Crystal	Space group	System	Functional	Result
alpha-quartz SiO2	P3221	-3.6% uniaxial strain along [0001]	non-SCC DFTB (tight binding)	energy difference ΔE with respect to the unstrained lattice 3.577 meV atom⁻¹; σ_uniaxial (tensile > 0) -2.636 GPa
HgZnS₂	P6₃mc	uniaxial strain ε = +1.6% along [112̄0]	WC	energy difference ΔE with respect to the unstrained lattice 0.779 meV atom⁻¹; σ_uniaxial (tensile > 0) 0.691 GPa
Cu₁₂As₄S₁₃	I4̄3m	biaxial ε_∥ = -1%, (001) plane	PET-OMAD-S (machine-learned potential)	energy difference ΔE with respect to the unstrained lattice 0.961 meV atom⁻¹; mean biaxial stress (tension positive) -0.867 GPa
MgCdZn4O6	Cm	+5.4% shear strain between [001] and [010]	r2SCAN meta-GGA	energy difference ΔE with respect to the unstrained lattice 4.022 meV atom⁻¹; shearing stress 1.920 GPa
vacancy-ordered double perovskite rubidium hexabromostannate(IV)	-	(001) biaxial strain, ε_∥ = -2.25%, ε_⊥ = 0	DFT (PBEsol)	energy difference ΔE with respect to the unstrained lattice 3.645 meV atom⁻¹; mean biaxial stress (tension positive) -0.784 GPa
Bi₃Sb₃SeS₂Te₆	-	two-dimensional crystal, strained +0.8% along both in-plane axes	PBE+D3(BJ)	energy difference ΔE with respect to the unstrained lattice 0.985 meV atom⁻¹; mean in-plane 2D stress (positive = tensile) 0.631 N/m
NaYbS₂	R3̄m	+2% uniaxial deformation along [0001], cell otherwise fixed	SevenNet-0+D3(BJ) (machine-learned potential)	energy difference ΔE with respect to the unstrained lattice 1.000 meV atom⁻¹; σ_uniaxial (tensile > 0) 0.713 GPa
rhombohedral potassium metaniobate	R3m	uniaxial strain ε = +0.5% along [112̄0]	DFT (PBE)	energy difference ΔE with respect to the unstrained lattice 0.036 meV atom⁻¹; σ_uniaxial (tensile > 0) 0.179 GPa